- K$_{2}$AuCuS$_{2}$ [#12]: PET-OMat-S+D3(BJ) (machine-learned potential) (remark: without LO-TO splitting) highest phonon wavenumber at q = 0 (without LO–TO splitting) 392 cm^-1
- Ta2NbSn2 [P4/mbm]: HISS theoretical band gap 0.00 eV
- CaIn$_{3}$Zn [#107]: HSE06 electronic density of states near the Fermi level (within about 0.2 eV) 0.199 states/eV per atom
- ordered Mg$_{0.4}$Cd$_{0.6}$Se [#119]: PBEsol (remark: doubtful) average electronic part of the relative permittivity 6.300, n$_{avg}$ (long-wavelength limit, mean over directions) 2.510
- GaBP$_{2}$ [#160]: optPBE-vdW frequency of the lowest Γ-point optical mode (negative values denote imaginary frequencies) 128.5 cm^-1
- HfNbCu [#129]: PET-MAD-S 1.6 (machine-learned potential) frequency of the lowest Γ-point optical mode (negative values denote imaginary frequencies) 61.13 cm^-1
- CaHAs [Pnma]: r2SCAN (remark: without LO-TO splitting) highest phonon wavenumber at q = 0 (without LO–TO splitting) 2033 cm^-1
- YAl$_{3}$O$_{6}$ [#146], +2.25% uniaxial deformation along [0001], cell otherwise fixed: BLYP theoretical minimum vertical band gap 4.944 eV